Calculated properties

We ran LDA on ordered Cd0.5Hg0.5S0.5Se0.5 in No. 46 and found that its bulk modulus B is 62 GPa.